Calculated properties

* Hf3Co6Al2 (space group Im-3m, no. 229): DFT-r2SCAN magnetisation 0.35 T, spin polarisation at Fermi level -52 %
* Tl3Cr2NpSe6 (space group C2/m, no. 12): r²SCAN+rVV10 field gradient Vzz (Cr) -0.63 ×10²¹ V/m², field gradient's asymmetry (Cr) 0.83, quadrupole coupling size (Cr) 2.30 MHz, highest NQR line (Cr) 1.27 MHz
* Y2Al3 (space group Fdd2): DFT-r2SCAN volume 22.6 Å³ per atom
* TiW4Si10 (space group I4/mmm, no. 139): DFT-r2SCAN interband ε2 (0.5 eV) 17, interband ε2 (0.75 eV) 19, interband ε2 (1 eV) 17, interband ε2 (1.25 eV) 15, interband ε2 (1.5 eV) 12, interband ε2 (2 eV) 13
* Na3Al(SO4)3 (space group R-3, no. 148): DFT-r2SCAN mean electron effective mass 0.54 electron masses
* C14H14CoN2O4 (space group P-1): r²SCAN+rVV10 electron density of states mass 3.0 m_e, effective density of conduction states at 300 K 1.3e+20 per cm³, distance to the next conduction band of its spin 0.06 eV, hole density of states mass 18 m_e, effective density of valence states at 300 K 1.9e+21 per cm³, distance to the next valence band of its spin 0.02 eV
* Bi2MgZrO6 (space group R3): DFT-r2SCAN hole mass (in the ab plane) 2.5 m_e, hole mass (along c) 11 m_e
* MgNi2O3 (space group Immm, no. 71): DFT-HSE06 calculated least direct gap 4.98 eV
* CsTcH2F8 (space group P-1, no. 2): DFT-r2SCAN effective density of valence states at 300 K 2e+21 per cm³, distance to the next valence band of its spin 0.04 eV, distance to the valence top of the other spin 2.45 eV
* Ag2ZnScF7 (space group Imm2, no. 44): DFT-r2SCAN distance to the next valence band 0.00 eV
* Mg5In2 (space group Ibam, no. 72): DFT-r2SCAN plasma frequency 5.20 eV, rms Fermi velocity 8.30 ×10⁵ m/s, resistivity times mean free path 16.1 ×10⁻¹⁶ Ω m², lowest plasma frequency 4.93 eV, highest plasma frequency 5.56 eV, resistivity times mean free path along best axis 14.5 ×10⁻¹⁶ Ω m²
* RbBe2F5 (space group C2, no. 5): DFT-r2SCAN quadrupole coupling size (Be) 0.461 MHz, highest NQR line (Be) 0.231 MHz
* La8RuGa2 (space group C2/m): DFT-r2SCAN width of hyperbolic range 0.00 eV, mean interband ε2 from 800 to 2500 nm 47
* V2CrCo (space group P4/mmm, no. 123): DFT-r2SCAN field gradient Vzz (V) 1.30 ×10²¹ V/m², field gradient's asymmetry (V) 0.79, quadrupole coupling size (V) 1.63 MHz, highest NQR line (V) 0.326 MHz, field gradient Vzz (Cr) -2.15 ×10²¹ V/m², field gradient's asymmetry (Cr) 0.00
* C10H10N2O8S2Zn (space group P-1, no. 2): r²SCAN+rVV10 formation energy -0.58 eV per atom
* Mg3(AsO4)2 (space group Cmce): DFT-r2SCAN volume 10.7 Å³ per atom
* Sr2PtAgIn4 (space group Amm2, no. 38): DFT-r2SCAN states at the Fermi level per eV per atom of its element (Sr 4d) 0.35, states at the Fermi level per eV per atom of its element (Pt 5d) 0.18, states at the Fermi level per eV per atom of its element (Ag 4d) 0.043, states at the Fermi level per eV per atom of its element (In 5s) 0.068, states at the Fermi level per eV per atom of its element (In 5p) 0.40
* LaMgGa3 (space group I-4m2, no. 119): DFT-r2SCAN absorption of a small sphere in water (400 to 700 nm) 11 μm²/μm³, absorption of a small sphere in water (700 to 1350 nm) 4.7 μm²/μm³
* Y2MgIr2 (space group Immm, no. 71): DFT-r2SCAN shear modulus 37.9 GPa, Young's modulus 102 GPa, Poisson ratio 0.34, density 9.33 g/cm³, hydrostatic bulk modulus 106 GPa, universal anisotropy index 0.72
* VAl2 (space group I41/amd): DFT-r2SCAN absorption of a small sphere in water (400 to 700 nm) 15 μm²/μm³, absorption of a small sphere in water (700 to 1350 nm) 5.8 μm²/μm³
* TaNbNi2B2 (space group Amm2, no. 38): DFT-r2SCAN colour CIELAB (L*) 78, colour CIELAB (a*) 0.00, colour CIELAB (b*) 2, colour CIELAB (C*) 2
* Sc6Zn5Ge (space group Cmmm, no. 65): DFT-r2SCAN states at the Fermi level per eV per atom of its element (Sc 3d) 1.29, states at the Fermi level per eV per atom of its element (Zn 3d) 0.022, states at the Fermi level per eV per atom of its element (Ge 4s) 0.008, states at the Fermi level per eV per atom of its element (Ge 4p) 0.14
* Rb3CaMg2F9 (space group P-3m1, no. 164): r²SCAN shifted to the HSE06 gap onset of direct absorption at 1 per μm 9.56 eV, calculated onset above band gap 0.21 eV, onset of direct absorption at 10 per μm 10.19 eV, direct absorption at 589 nm 0.00 per μm, efficiency of an ideal solar cell 0.5 μm thick by direct absorption 0.0 %
* ScIrPtIn (space group I-4m2, no. 119): DFT-r2SCAN unscreened plasma energy of free electrons 5.32 eV, least unscreened plasma energy over polarisations 2.82 eV, lowest plasmon 13.33 eV, sunlight absorbed by an opaque piece 42 %, daylight through a 10 nm film 23 %, width of hyperbolic range 0.00 eV
* C6H8BrN (space group Pnma, no. 62): r²SCAN+rVV10 mean Bader charge (C) 0.16 e, mean Bader charge (H) 0.14 e, mean Bader charge (N) -1.38 e, mean Bader charge (Br) -0.74 e
* NaTeI4 (space group I-4m2, no. 119): r²SCAN+rVV10 absorption of a small sphere in water (400 to 700 nm) 44 μm²/μm³, absorption of a small sphere in water (700 to 1350 nm) 9.1 μm²/μm³
* NaTl3Np3S8 (space group R-3m, no. 166): r²SCAN+rVV10 volume 27.3 Å³ per atom
* Na2YScS4 (space group P2/m): r²SCAN shifted to the HSE06 gap onset of direct absorption at 1 per μm 3.75 eV, calculated onset above band gap 0.82 eV, onset of direct absorption at 10 per μm 3.90 eV, direct absorption at 589 nm 0.00 per μm, efficiency of an ideal solar cell 0.5 μm thick by direct absorption 1.3 %
* C4H4FN3O (space group P2_1/c, no. 14): r²SCAN+rVV10 nearest neighbours (H–N) 1.01 Å, nearest neighbours (C–H) 1.08 Å, nearest neighbours (C–O) 1.25 Å, nearest neighbours (C–N) 1.33 Å, nearest neighbours (C–F) 1.35 Å
* Y4SiAs2Se (space group I-4m2, no. 119): DFT-r2SCAN states at the Fermi level 0.12 per eV per atom
* Ra2EuUO6 (space group P2_1/c, no. 14): DFT-r2SCAN magnetisation 0.46 T, spin polarisation at Fermi level 100 %
* Ag3PuBr7 (space group Cm): r²SCAN+U band centre from the valence band top (filled shells, Br 4p) -2.27 eV